{"formula": "BaPd2As2", "sg": "P2/m", "case": "V_As⁰, 30-atom cell", "xc": "PBEsol", "average nearest-neighbor outward relaxation at the defect site [Å]": -0.066, "largest displacement of a host atom [Å]": 0.218}
{"formula": "PbSnBr2I2", "sg": "R3m", "case": "V_I⁰ (next to 3 Sn), 24-atom cell", "xc": "PBE+D3(BJ)", "average nearest-neighbor outward relaxation at the defect site [Å]": -0.234, "largest displacement of a host atom [Å]": 0.366}
{"formula": "Al5P4As", "sg": "R3m", "case": "neutral Al vacancy (site 3 of 5), 70-atom cell", "xc": "PBE", "average nearest-neighbor outward relaxation at the defect site [Å]": 0.015, "largest displacement of a host atom [Å]": 0.036}
{"formula": "ordered Ta0.5Nb0.5W", "sg": "P2/m", "case": "Nb_W⁰, 32-atom cell", "xc": "PBEsol", "average nearest-neighbor outward relaxation at the defect site [Å]": 0.021, "largest displacement of a host atom [Å]": 0.026}
{"formula": "ordered AlP0.75As0.25", "sg": "Cm", "case": "As_Al⁰ (site 1 of 4), 48-atom cell", "xc": "r²SCAN", "average nearest-neighbor outward relaxation at the defect site [Å]": 0.139, "largest displacement of a host atom [Å]": 0.176}
{"formula": "ordered Hf0.25Ti0.75N", "sg": "Cmmm", "case": "V_N⁰ (next to 1 Hf and 5 Ti), 32-atom cell", "xc": "PBEsol", "average nearest-neighbor outward relaxation at the defect site [Å]": 0.083, "largest displacement of a host atom [Å]": 0.097}
{"formula": "silver(I,III) oxide (AgO)", "sg": "I41/a", "case": "V_O⁰, 32-atom cell", "xc": "PBEsol", "average nearest-neighbor outward relaxation at the defect site [Å]": -0.224, "largest displacement of a host atom [Å]": 0.332}
{"formula": "Hf3Cu4Ge2", "sg": "P-62m", "case": "V_Cu⁰ (9-fold site), 27-atom cell", "xc": "LDA", "average nearest-neighbor outward relaxation at the defect site [Å]": -0.092, "largest displacement of a host atom [Å]": 0.260}
{"formula": "ilmenite-type LN", "case": "Nb_Li⁰, 40-atom cell", "xc": "PBEsol", "average nearest-neighbor outward relaxation at the defect site [Å]": -0.089, "largest displacement of a host atom [Å]": 0.222}
{"formula": "Mg3NF3", "sg": "Pm-3m", "case": "V_N⁰, 28-atom cell", "xc": "PBEsol", "average nearest-neighbor outward relaxation at the defect site [Å]": 0.048, "largest displacement of a host atom [Å]": 0.048}
{"formula": "Sn3PbSe4", "sg": "Pm-3m", "case": "Pb_Se⁰ (next to 6 Sn), 32-atom cell", "xc": "PBEsol", "average nearest-neighbor outward relaxation at the defect site [Å]": 0.072, "largest displacement of a host atom [Å]": 0.072}
{"formula": "molybdenum mononitride (MoN)", "sg": "P63/mmc", "case": "V_N⁰, 32-atom cell", "xc": "PBEsol", "average nearest-neighbor outward relaxation at the defect site [Å]": 0.001, "largest displacement of a host atom [Å]": 0.058}
{"formula": "B2 MgRh", "case": "V_Rh⁰, 32-atom cell", "xc": "PBE", "average nearest-neighbor outward relaxation at the defect site [Å]": -0.018, "largest displacement of a host atom [Å]": 0.031}
{"formula": "Ga2AlAsSb2", "sg": "Cm", "case": "V_Ga⁰ (next to 1 As and 3 Sb), 36-atom cell", "xc": "PBE", "average nearest-neighbor outward relaxation at the defect site [Å]": -0.245, "largest displacement of a host atom [Å]": 0.287}
{"formula": "InAlO3", "sg": "C2/m", "case": "In_Al⁰, 30-atom cell", "xc": "PBEsol", "average nearest-neighbor outward relaxation at the defect site [Å]": 0.224, "largest displacement of a host atom [Å]": 0.285}
{"formula": "ordered Mg0.75Zn0.25F2", "sg": "Immm", "case": "V_F⁰ (site 2 of 3), 36-atom cell", "xc": "PBEsol", "average nearest-neighbor outward relaxation at the defect site [Å]": -0.065, "largest displacement of a host atom [Å]": 0.451}